Calculated properties

beta-Ga2O3 [C2/m], Al on Ga's site next to Ti on Ga's site, charge 0, spin 1/2, on the Ga site with 6 O at a mean 2.00 Å and the Ga site with 6 O at a mean 2.00 Å, about C1 symmetry, nucleus: Ga with 4 O at 1.82 to 1.86 Å, 3.33 Å from the atom with the most spin; r2SCAN on HSE06 geometries; C<sub>Q</sub>(⁶⁹Ga) 14.8 MHz; atomic spin population (Voronoi partitioning) 0.003 electrons
wurtzite GaN, S<sub>N</sub>–Ca<sub>Ga</sub>, charge +1, spin 1/2, about Cs symmetry, nucleus: Ga with 4 N at 1.93 to 1.95 Å, 3.34 Å from the atom with the most spin; r2SCAN on HSE06 geometries; C<sub>Q</sub>(⁶⁹Ga) -3.65 MHz; atomic spin population (Voronoi partitioning) -0.002 electrons
MgO [Fm-3m], Ga on Mg's site next to Ti on Mg's site, charge 0, spin 1/2, about C2v symmetry, nucleus: Ga with 4 O at 2.08 to 2.24 Å, part of the defect, 2.62 Å from the atom with the most spin; r2SCAN on HSE06 geometries (remark: this charge is never the stable one); C<sub>Q</sub>(⁶⁹Ga) -32.6 MHz; atomic spin population (Voronoi partitioning) -0.052 electrons